Calculated properties

θ-alumina, neutral oxygen self-interstitial (O_i), in the oxygen-rich limit, using a cell of 30 atoms | MACE-MPA-0 (machine-learned potential) | defect formation enthalpy ΔHf 2.27 eV
InGaAl2O6 (Cm), neutral Al vacancy (site 2 of 2), 30-atom cell, from the pure elements | LDA | defect formation enthalpy ΔHf 11.93 eV